Simulation summary

With r2SCAN+rVV10, we obtain for Cs2FeNiH6 [Fm-3m] a maximum local moment m_max of 3.32 μ_B, a J_s of 0.00 T, an absolute value of the spin polarization at E_F of 0.0 % and a magnetic energy difference ΔE = E_other − E_FM (lowest-energy other order) of -21 meV per magnetic atom.

Calculations on Sr2NbMoO6 [P4/mbm] with r2SCAN+rVV10 yield a maximum local moment m_max of 1.01 μ_B, a J_s of 0.00 T, an absolute value of the spin polarization at E_F of 0.0 % and a magnetic energy difference ΔE = E_other − E_FM (lowest-energy other order) of -251 meV per magnetic atom.

With r²SCAN, we obtain for NaMn3Te4 [P6_3/mmc] (remark: the magnetic order is undecided) a maximum local moment m_max of 4.34 μ_B, a J_s of 0.00 T, an absolute value of the spin polarization at E_F of 0.0 % and a magnetic energy difference ΔE = E_other − E_FM (lowest-energy other order) of -18 meV per magnetic atom.

Calculations on α-MnSe [Fm-3m] with GGA-PBE yield a maximum local moment m_max of 4.16 μ_B, a J_s of 0.00 T and a magnetic energy difference ΔE = E_other − E_FM (lowest-energy other order) of -125 meV per magnetic atom.

Calculations on VFe3GeTe2 [P6_3/mmc] with r2SCAN+rVV10 yield a maximum local moment m_max of 2.80 μ_B, a J_s of 0.50 T, an absolute value of the spin polarization at E_F of 11 % and a magnetic energy difference ΔE = E_other − E_FM (lowest-energy other order) of -43 meV per magnetic atom.

Calculations on LuNpF6 [Pmn21] with r²SCAN (remark: the magnetic order is undecided) yield a maximum local moment m_max of 3.49 μ_B, a J_s of 0.00 T and a magnetic energy difference ΔE = E_other − E_FM (lowest-energy other order) of 0.0 meV per magnetic atom.

With r²SCAN, we obtain for Na7Fe2S6 [C2/m] a maximum local moment m_max of 3.53 μ_B, a J_s of 0.00 T and a magnetic energy difference ΔE = E_other − E_FM (lowest-energy other order) of -9 meV per magnetic atom.

With r²SCAN, we obtain for Eu2ZrNb2O10 [C2/c] (remark: the magnetic order is undecided) a maximum local moment m_max of 5.95 μ_B, a J_s of 0.00 T and a magnetic energy difference ΔE = E_other − E_FM (lowest-energy other order) of 0.0 meV per magnetic atom.

Calculations on Cr2O5 [C2/c] with r2SCAN+U yield a maximum local moment m_max of 1.74 μ_B, a J_s of 0.00 T, an absolute value of the spin polarization at E_F of 0.0 % and a magnetic energy difference ΔE = E_other − E_FM (lowest-energy other order) of -5.3 meV per magnetic atom.

With r2SCAN+rVV10, we obtain for AgPtCl6 [R-3] a maximum local moment m_max of 0.26 μ_B, a J_s of 0.07 T, an absolute value of the spin polarization at E_F of 87 % and a magnetic energy difference ΔE = E_other − E_FM (lowest-energy other order) of 11 meV per magnetic atom.

Calculations on Gd4ZnAl [I422] with GGA-PBE yield a maximum local moment m_max of 7.40 μ_B, a J_s of 2.28 T, an absolute value of the spin polarization at E_F of 14 % and a magnetic energy difference ΔE = E_other − E_FM (lowest-energy other order) of 42 meV per magnetic atom.

Calculations on KTl [P-6] with r²SCAN (remark: the magnetic order is undecided) yield a maximum local moment m_max of 0.60 μ_B, a J_s of 0.02 T and an absolute value of the spin polarization at E_F of 63 %.